Calculations on a (100)-oriented CdTe3Zn2 surface (Cmc2_1) (13.1 Å thick film) with r2SCAN yield an E_surf of 0.26 J/m2.